Computed values

According to HSE06, AgZnGe (space group F-43m) has a formation enthalpy of 0.21 eV per atom. According to rev-vdW-DF2, TaZnGa2 (space group P4/mmm) has a formation enthalpy of -0.06 eV per atom. According to r²SCAN+D3(BJ), CsGaS2-mC16 (space group C2/c) (remark: doubtful: it includes the strain energy of another functional's geometry) has a formation enthalpy of -1.31 eV per atom. At the r2SCAN level, V2CGe (space group R-3m) shows a formation enthalpy of -0.47 eV per atom. According to r2SCAN, PbMg4Se5 (space group Imm2) has a formation enthalpy of -1.24 eV per atom. At the AM05 level, RbNa2TaSe4 (space group I-42m) shows a formation enthalpy of -1.06 eV per atom. At the PBEsol level, Li2SrSnTeSe3 (space group Cm) shows a formation enthalpy of -1.06 eV per atom. At the BEEF-vdW level, InGaSTe (space group P-3m1) shows a formation enthalpy of -0.38 eV per atom. According to HSE06, K2InCoO4 (space group Cm) has a formation enthalpy of -1.35 eV per atom. According to PET-MAD-S 1.6+D3(BJ) (machine-learned potential), Na2Pt (space group Fm-3m) has a formation enthalpy of 0.06 eV per atom. At the LDA level, CsK2Br3 (space group P-3m1) (remark: doubtful: it includes the strain energy of another functional's geometry) shows a formation enthalpy of -1.97 eV per atom. At the PBEsol level, Ba3MoO6 (space group R-3) shows a formation enthalpy of -2.62 eV per atom. According to PET-OMAD-S (machine-learned potential), In2Al3As4P (space group R3m) has a formation enthalpy of -0.32 eV per atom. According to PBEsol, Ni3In2Te2 (space group R-3m) has a formation enthalpy of -0.16 eV per atom. According to PBEsol, CaAuZn2Sn (space group I4mm) has a formation enthalpy of -0.42 eV per atom. At the PBEsol level, K2CdGeSe4 (space group I-42m) shows a formation enthalpy of -0.79 eV per atom. According to PET-OMat-S (machine-learned potential), Ba2CoIr3As4 (space group C222) has a formation enthalpy of -0.62 eV per atom. At the r²SCAN-L level, Ir2CuPtAl4 (space group C222) shows a formation enthalpy of -0.80 eV per atom. According to HSE06, W3NbGeSi7 (space group P4mm) (remark: doubtful: it includes the strain energy of another functional's geometry) has a formation enthalpy of -0.36 eV per atom. According to rVV10, Sn2PtS4Se2 (space group C2/m) has a formation enthalpy of -0.46 eV per atom. According to PET-OMat-S (machine-learned potential), ZrRuGa (space group Imma) has a formation enthalpy of -0.51 eV per atom. At the HSE06 level, Cs4Pt2S2TeSe (space group Cm) shows a formation enthalpy of -1.01 eV per atom. According to r2SCAN, CaCAs2 (space group R-3m) has a formation enthalpy of 0.10 eV per atom. At the PBEsol level, LaCuOS (lanthanum copper oxysulfide) (space group P4/nmm) shows a formation enthalpy of -2.14 eV per atom.